DFT results

SevenNet-l3i5 (machine-learned potential) predicts that W5Mo4Fe (P4/mmm) has a G_Hill of 62.68 GPa, a VRH Young's modulus of 174.2 GPa, a single-crystal elastic constant C11 of 348.0 GPa, a single-crystal elastic constant C12 of 225.0 GPa, a single-crystal elastic constant C13 of 219.4 GPa and a single-crystal elastic constant C33 of 348.0 GPa. PET-OMat-S (machine-learned potential) predicts that cobalt palladium silicide (Co3Pd2Si5) (P4/mmm) (lattice fixed to that of Co3Ni2Si5) has a G_Hill of 50.38 GPa, a VRH Young's modulus of 143.0 GPa, a single-crystal elastic constant C11 of 323.3 GPa, a single-crystal elastic constant C12 of 294.2 GPa, a single-crystal elastic constant C13 of 261.1 GPa and a single-crystal elastic constant C33 of 388.7 GPa. optB88-vdW gives KB2BiO6 (R-3) a G_Hill of 27.89 GPa, a VRH Young's modulus of 71.59 GPa, a single-crystal elastic constant C11 of 128.4 GPa, a single-crystal elastic constant C12 of 33.78 GPa and a single-crystal elastic constant C13 of 38.84 GPa. PET-OMAD-S (machine-learned potential) predicts that Cu2CdSnTe4 (Aem2) has a G_Hill of 13.49 GPa, a VRH Young's modulus of 36.92 GPa, a highest phonon frequency at q = 0 for the cell used in the calculation of 193.5 1/cm, an E − E(I-42m ordering) of 47.95 meV/atom, a Poisson's ratio ν_H in the Hill approximation of 0.368 and a speed of sound (longitudinal, polycrystalline) of 3.265 km/s. MACE-MPA-0 (machine-learned potential) gives silver gold oxide (Ag3AuO6) (P1) a G_Hill of 25.61 GPa, a VRH Young's modulus of 67.11 GPa, a Poisson's ratio ν_H in the Hill approximation of 0.310, a speed of sound (longitudinal, polycrystalline) of 3.534 km/s, a transverse sound velocity v_t of the polycrystalline aggregate of 1.854 km/s and a θ_D^el of 257.8 K. SevenNet-0 (machine-learned potential) gives Ca5CrNi2O8 (P4/mmm) a G_Hill of 59.60 GPa, a VRH Young's modulus of 155.0 GPa, a single-crystal elastic constant C11 of 230.1 GPa, a single-crystal elastic constant C12 of 88.77 GPa, a single-crystal elastic constant C13 of 87.11 GPa and a single-crystal elastic constant C33 of 183.3 GPa. PET-OMat-S (machine-learned potential) gives InAl4PSb4 (I-4) (at p = 1 GPa) a G_Hill of 28.25 GPa, a VRH Young's modulus of 72.57 GPa, a single-crystal elastic constant C11 of 87.35 GPa, a single-crystal elastic constant C12 of 37.25 GPa, a single-crystal elastic constant C13 of 43.40 GPa and a single-crystal elastic constant C33 of 82.10 GPa. PET-OMat-S (machine-learned potential) gives the Ti-Ni-Ga compound TiNi2Ga (P4/mmm) a G_Hill of 36.94 GPa, a VRH Young's modulus of 102.4 GPa, a single-crystal elastic constant C11 of 169.1 GPa, a single-crystal elastic constant C12 of 148.3 GPa, a single-crystal elastic constant C13 of 131.5 GPa and a single-crystal elastic constant C33 of 192.1 GPa. SevenNet-l3i5 (machine-learned potential) predicts that tungsten aluminum carbide (W5Al2C3) (R-3m) has a G_Hill of 55.99 GPa, a VRH Young's modulus of 156.1 GPa, a single-crystal elastic constant C11 of 300.3 GPa, a single-crystal elastic constant C12 of 199.9 GPa, a single-crystal elastic constant C13 of 212.1 GPa and a single-crystal elastic constant C33 of 364.1 GPa. SevenNet-l3i5 (machine-learned potential) predicts that hafnium vanadium carbide (HfV4C5) (R-3m) has a G_Hill of 152.3 GPa, a VRH Young's modulus of 389.1 GPa, a single-crystal elastic constant C11 of 490.8 GPa, a single-crystal elastic constant C12 of 198.2 GPa, a single-crystal elastic constant C13 of 205.8 GPa and a single-crystal elastic constant C33 of 424.0 GPa. SevenNet-0 (machine-learned potential) predicts that the V-Al-Sn compound V6AlSn (Pm-3) has a G_Hill of 45.66 GPa, a VRH Young's modulus of 123.8 GPa, a single-crystal elastic constant C11 of 198.9 GPa, a single-crystal elastic constant C12 of 115.8 GPa, a single-crystal elastic constant C44 of 48.62 GPa and a Poisson's ratio ν_H in the Hill approximation of 0.356. MACE-MPA-0 (machine-learned potential) gives the Ni-Cu-Ga compound Ni3Cu3Ga2 (Pmmm) a G_Hill of 61.64 GPa, a VRH Young's modulus of 162.7 GPa, a Poisson's ratio ν_H in the Hill approximation of 0.320, a speed of sound (longitudinal, polycrystalline) of 5.157 km/s, a transverse sound velocity v_t of the polycrystalline aggregate of 2.654 km/s and a θ_D^el of 386.4 K. PET-OMat-S (machine-learned potential) gives Ta3V2CN4 (P3m1) a G_Hill of 205.0 GPa, a VRH Young's modulus of 506.7 GPa, a single-crystal elastic constant C11 of 598.4 GPa, a single-crystal elastic constant C12 of 167.9 GPa, a single-crystal elastic constant C13 of 152.2 GPa and a single-crystal elastic constant C33 of 749.6 GPa. MACE-MPA-0 (machine-learned potential) gives tetragonal LiYO2 a G_Hill of 24.02 GPa, a VRH Young's modulus of 65.81 GPa, a single-crystal elastic constant C11 of 172.1 GPa, a single-crystal elastic constant C12 of 171.7 GPa, a single-crystal elastic constant C13 of 69.64 GPa and a single-crystal elastic constant C33 of 56.69 GPa. r2SCAN gives potassium palladium oxide (K2PdO2) (Immm) a G_Hill of 21.37 GPa, a VRH Young's modulus of 57.72 GPa, a Poisson's ratio ν_H in the Hill approximation of 0.350, a speed of sound (longitudinal, polycrystalline) of 4.565 km/s and a transverse sound velocity v_t of the polycrystalline aggregate of 2.191 km/s. r2SCAN gives MnAl2GeO6 (R3) a G_Hill of 112.4 GPa, a VRH Young's modulus of 288.5 GPa, a single-crystal elastic constant C11 of 414.4 GPa, a single-crystal elastic constant C12 of 173.3 GPa, a single-crystal elastic constant C13 of 115.0 GPa and a single-crystal elastic constant C33 of 373.4 GPa. rev-vdW-DF2 predicts that bismuth hydride (BiH3) (Ama2) has a G_Hill of 3.08 GPa, a VRH Young's modulus of 7.87 GPa and a Poisson's ratio ν_H in the Hill approximation of 0.278. PBEsol gives InBPSb (P3m1) a G_Hill of 47.39 GPa, a VRH Young's modulus of 118.1 GPa, a single-crystal elastic constant C11 of 145.2 GPa, a single-crystal elastic constant C12 of 42.96 GPa and a single-crystal elastic constant C13 of 29.90 GPa. MACE-MPA-0+D3(BJ) (machine-learned potential) gives scandium lead tantalum oxide (ScPb2TaO6) (P21/c) a G_Hill of 65.26 GPa, a VRH Young's modulus of 172.6 GPa, a ΔE (vs. Fm-3m phase) of -17.66 meV/atom, a Poisson's ratio ν_H in the Hill approximation of 0.322, a speed of sound (longitudinal, polycrystalline) of 5.244 km/s and a transverse sound velocity v_t of the polycrystalline aggregate of 2.686 km/s. MACE-MPA-0 (machine-learned potential) predicts that the Gd-Co-Al compound GdCoAl2 (Cmmm) has a G_Hill of 37.85 GPa, a VRH Young's modulus of 99.15 GPa, a Poisson's ratio ν_H in the Hill approximation of 0.310, a speed of sound (longitudinal, polycrystalline) of 4.759 km/s, a transverse sound velocity v_t of the polycrystalline aggregate of 2.498 km/s and a θ_D^el of 314.5 K. MACE-MPA-0 (machine-learned potential) predicts that the V-In compound VIn4 (Im-3m) has a G_Hill of 31.19 GPa, a VRH Young's modulus of 78.37 GPa, a single-crystal elastic constant C11 of 91.57 GPa, a single-crystal elastic constant C12 of 34.59 GPa, a single-crystal elastic constant C44 of 33.14 GPa and a Poisson's ratio ν_H in the Hill approximation of 0.256. r2SCAN gives Cs2SnCl4I2 (I4/mmm) a G_Hill of 5.92 GPa, a VRH Young's modulus of 15.12 GPa, a single-crystal elastic constant C11 of 20.79 GPa, a single-crystal elastic constant C12 of 6.92 GPa and a single-crystal elastic constant C13 of 8.87 GPa. MACE-MPA-0 (machine-learned potential) gives Co2Al2Cu (R3m) a G_Hill of 53.93 GPa, a VRH Young's modulus of 142.3 GPa, a single-crystal elastic constant C11 of 216.7 GPa, a single-crystal elastic constant C12 of 92.11 GPa, a single-crystal elastic constant C13 of 77.24 GPa and a single-crystal elastic constant C33 of 259.6 GPa. PET-OMat-S (machine-learned potential) gives Al5N2P2As (I-4m2) a G_Hill of 53.66 GPa, a VRH Young's modulus of 137.3 GPa, a single-crystal elastic constant C11 of 190.5 GPa, a single-crystal elastic constant C12 of 44.69 GPa, a single-crystal elastic constant C13 of 83.36 GPa and a single-crystal elastic constant C33 of 131.3 GPa. SevenNet-0 (machine-learned potential) predicts that tantalum nickel germanide (TaNiGe) (Imm2) has a G_Hill of 29.13 GPa, a VRH Young's modulus of 82.70 GPa, a ΔE (vs. Pnma phase) of 81.19 meV/atom, a Poisson's ratio ν_H in the Hill approximation of 0.419, a speed of sound (longitudinal, polycrystalline) of 4.195 km/s and a transverse sound velocity v_t of the polycrystalline aggregate of 1.562 km/s. EAM (force field) predicts that the Fe-Co-Ni compound FeCoNi2 (I4/mmm) has a G_Hill of 63.85 GPa, a VRH Young's modulus of 169.2 GPa, a single-crystal elastic constant C11 of 199.9 GPa, a single-crystal elastic constant C12 of 141.5 GPa, a single-crystal elastic constant C13 of 143.8 GPa and a single-crystal elastic constant C33 of 194.2 GPa. SevenNet-l3i5 (machine-learned potential) gives PtCu15 (P-6m2) a G_Hill of 43.26 GPa, a VRH Young's modulus of 118.9 GPa, a single-crystal elastic constant C11 of 217.5 GPa, a single-crystal elastic constant C12 of 144.0 GPa, a single-crystal elastic constant C13 of 111.7 GPa and a single-crystal elastic constant C33 of 250.3 GPa. PBEsol gives MgCdMn2Te4 (R3m) (remark: not the ground state) a G_Hill of 11.59 GPa, a VRH Young's modulus of 31.73 GPa, a single-crystal elastic constant C11 of 59.51 GPa, a single-crystal elastic constant C12 of 33.45 GPa, a single-crystal elastic constant C13 of 29.09 GPa and a single-crystal elastic constant C33 of 60.43 GPa. SevenNet-0 (machine-learned potential) predicts that barium vanadium tin oxide (BaV2SnO6) (P4/mmm) has a G_Hill of 60.58 GPa, a VRH Young's modulus of 160.6 GPa, a single-crystal elastic constant C11 of 195.3 GPa, a single-crystal elastic constant C12 of 123.4 GPa, a single-crystal elastic constant C13 of 113.8 GPa and a single-crystal elastic constant C33 of 305.3 GPa. GFN1-xTB (tight binding) predicts that lead zinc selenide (Pb3ZnSe4) (R-3m) has a G_Hill of 18.50 GPa, a VRH Young's modulus of 51.32 GPa, a single-crystal elastic constant C11 of 96.06 GPa, a single-crystal elastic constant C12 of 64.26 GPa, a single-crystal elastic constant C13 of 64.02 GPa and a single-crystal elastic constant C33 of 107.1 GPa. MACE-MPA-0 (machine-learned potential) predicts that UNi2P2 (P4/nmm) has a G_Hill of 56.36 GPa, a VRH Young's modulus of 149.9 GPa, a single-crystal elastic constant C11 of 208.1 GPa, a single-crystal elastic constant C12 of 109.4 GPa, a single-crystal elastic constant C13 of 119.2 GPa and a single-crystal elastic constant C33 of 214.5 GPa. MACE-MPA-0 (machine-learned potential) predicts that τ-MnAl (P4/mmm) (remark: doubtful: it relaxed to a cell whose proportions differ from the given one's by over 8%) has a G_Hill of 80.06 GPa, a VRH Young's modulus of 203.1 GPa, a single-crystal elastic constant C11 of 246.4 GPa, a single-crystal elastic constant C12 of 67.98 GPa, a single-crystal elastic constant C13 of 121.8 GPa and a single-crystal elastic constant C33 of 199.8 GPa.